hybrid DFT (HSE06) predicts that CsTaI6 (C2/c) has a calculated E_g of 1.6 eV.

DFT (r2SCAN) gives Rb3CeF6 (Fm-3m) a maximum local moment m_max of 0.93 Bohr magnetons, a magnetization of 0.05 T and an E(lowest non-FM order) − E(FM) of 0.0 meV per magnetic atom.

DFT (r2SCAN) predicts that LiMgTl2 (R-3m) has a net magnetic moment μ of 0.0 Bohr magnetons per atom.

DFT (r2SCAN) predicts that Ca2FePdO4 (I4/mmm) has a maximum local moment m_max of 3.08 Bohr magnetons and a magnetization of 0.00 T.

r²SCAN+U gives BeGa2O4 (P2_1/m) (spin-unpolarized) a volume per atom of 11 A^3/atom.

r²SCAN0 predicts that MgBe2F6 (C2) has a ΔH_f of -3.7 eV atom⁻¹.

DFT (r2SCAN) predicts that CoIr2Pd2 (R-3m) has a ΔH_f of 0.0 eV atom⁻¹.

r²SCAN+rVV10 gives CsAlTi2O6 (C2/c) a density of 4.23 g/cm3 and a cohesive energy (E_coh) of 6.34 eV atom⁻¹.